Calculated properties

At the DFT (r2SCAN) level, Ti substituting for Ru at the Σ7 (321)[-111] symmetric tilt grain boundary in CsCl-type RuAl (Ru substitutional site, 2.1 Å off the boundary plane, 1 solute/1.00 nm²) (remark: not checked against measurements) shows a bulk-to-segregation-site energy difference for the solute, substitutional in bulk RuAl as reference (negative = exothermic segregation) of -0.42 eV.